Calculations on a (001) slab of monoclinic V2Cu (P2_1/m) with r2SCAN meta-GGA yield a surface energy of 2.20 J/m². Calculations on orthorhombic Sr23CaHf4O32 (Cmmm) with r2SCAN meta-GGA yield a formation energy of -3.18 eV per atom. With r²SCAN+rVV10, we obtain for a (210) slab of orthorhombic KSrVO4 (Pnma) a surface energy of 0.73 J/m². Calculations on Cr12P7 (P-6) with r²SCAN+rVV10 yield a volume of 12.5 Å³ per atom. Calculations on HP3-SiS2 with r²SCAN+rVV10 yield a density of 2.35 g/cm³, an energy above competing phases of 7 meV/atom and a cohesive energy of 4.40 eV/atom. As measured, SiS2 (Ibam) has a cohesive energy of 4.21 eV per atom (heats of formation). As measured, SiS2 (orthorhombic, Ibam) has a density of 2.02 g/cm³. Calculations on monoclinic Sr3B2S6 (C2/c) with r²SCAN+U ΔSCF, scaled to measurement yield an estimated energy of Ce³⁺'s lowest 4f-5d absorption of 2.66 eV. With r2SCAN meta-GGA, we obtain for Y5Sb4S (C2/m) a bulk modulus of 67 GPa. Calculations on a (100) slab of cubic Ti3InB (Pm-3m) with r2SCAN meta-GGA yield a surface energy of 2.01 J/m². Calculations on hexagonal Zr4GaN2 (P6_3/mmc) with r2SCAN meta-GGA yield a density of 6.74 g/cm³, an energy above competing phases of 105 meV/atom, a cohesive energy of 6.33 eV/atom and a states at Fermi level of 0.74 per eV per atom. Calculations on tetragonal CuMg2GaTe4 (I-42m) with r²SCAN+rVV10 yield a net magnetic moment of 0.00 μB per atom. Calculations on monoclinic Rb6Si2O7 (P2_1/c) with r2SCAN meta-GGA yield a bulk modulus of 42 GPa. With r²SCAN+rVV10, we obtain for HgCd3Se4 (Pmn21) a shear modulus of 14 GPa and a Young's modulus of 37 GPa. With r2SCAN meta-GGA, we obtain for a (331) slab of cubic Fe2GeO4 (Fd-3m) a surface energy of 0.74 J/m². Calculations on Mo11CoSi24 (P1) with r²SCANh yield a formation energy of -0.41 eV per atom. With DD-RSH-CAM, as a correction to r²SCAN+rVV10, we obtain for a (100) slab of triclinic RbAlSi3O8 (P-1) an ionisation energy by DD-RSH-CAM of 10.88 eV and an electron affinity by DD-RSH-CAM of 0.99 eV. Calculations on monazite-type LaAsO4 with evGW0 yield a calculated band gap of 7.77 eV. Calculations on clinopyroxene CaZnGe2O6 (C2/c) with an optimally tuned hybrid (PBE-based, with a spin-orbit correction) yield a calculated excess of the least direct gap over the band gap, by the optimally tuned hybrid of 0.16 eV. With HSE06 hybrid DFT, we obtain for Ca3Ga3TaSi2O14 (P321) a formation energy of -2.77 eV per atom. With HSE06 hybrid DFT, we obtain for rhombohedral La2ZnPdO6 (R-3) a calculated least direct gap of 3.17 eV, a calculated band gap with spin-orbit coupling of 3.18 eV, a density of 7.37 g/cm³ and an energy above competing phases of 14 meV/atom. Calculations on a neutral Sc vacancy in orthorhombic Sc5Rh2Al4 (Pbam) with r2SCAN meta-GGA yield a change of the net moment by a vacancy of 0.00 μB. Calculations on orthorhombic RuIr2 (Immm) with r2SCAN meta-GGA yield a volume of 14.0 Å³ per atom. With r²SCAN+rVV10, we obtain for a (210) slab of cubic CdIn2S4 (Fd-3m) a surface energy of 0.75 J/m². Calculations on a (100) slab of tetragonal Nb5Te4 (I4/m) with DFT (PBEsol) yield a surface energy of 0.57 J/m². Calculations on orthorhombic ZnAlON (Pmc2_1) with r²SCAN+rVV10 yield a shear modulus of 79 GPa and a Young's modulus of 205 GPa.